Simulation summary

- (11-20) NiPt<sub>2</sub>Ru<sub>3</sub> surface (space group No. 156), 4.1 Å film: PBEsol DOS within ~0.2 eV of E<sub>F</sub> 1.654 states/eV per atom, spin polarization ratio near the Fermi energy -9.44 %, maximum spin magnetic moment on a single atom 0.516 μ_B
- (110) Zn<sub>3</sub>AuPt<sub>2</sub> surface (space group No. 123), 8.0 Å film: PBEsol work function φ 4.87 eV
- (0001) Al<sub>3</sub>Mo<sub>2</sub>V<sub>2</sub> surface (space group No. 166), 6.1 Å film: r2SCAN DOS within ~0.2 eV of E<sub>F</sub> 0.822 states/eV per atom
- (100) Cu<sub>3</sub>Ni<sub>4</sub> surface (space group No. 139), 3.7 Å film: PBEsol+DMFT maximum PM-phase persistent d-shell moment 0.713 μ_B, largest instantaneous d-shell moment m<sub>inst</sub> 1.032 μ_B, quasiparticle mass renormalisation 5.973
- NbTaHfC<sub>3</sub> (space group No. 156), B-for-C substitution (site 5 of 6), 1 in 24: PET-OMat-S (machine-learned potential) substitution energy E<sub>sub</sub> 0.38 eV
- (001) Ga<sub>2</sub>Os surface (space group No. 70), 4.3 Å film: BLYP work function φ 4.13 eV
- (110) AgTeI surface (space group No. 12), 11.7 Å film: HISS+SOC calculated energy band gap 0.00 eV
- Cu5Zn2Al (space group I4/mmm): PBEsol bulk modulus B 144 GPa
- (100) SrTe<sub>3</sub> surface (space group No. 113), 11.6 Å film: PBEsol electron affinity (EA) 4.12 eV
- AgAsS (space group No. 62), neutral S vacancy, 48-atom cell, from the pure elements: r2SCAN formation enthalpy 1.01 eV
- In<sub>6</sub>P<sub>2</sub>As<sub>3</sub>Sb (space group No. 1), Si-for-P substitution (site 1 of 2), 1 in 4: HSE06 (remark: doubtful: it includes the strain energy of another functional's geometry) substitution energy E<sub>sub</sub> 1.62 eV
- Hf4RhZn (space group P4/mmm), Nb substituting for Hf (13-fold site), 1 in 16: HSE06 substitution energy E<sub>sub</sub> 0.60 eV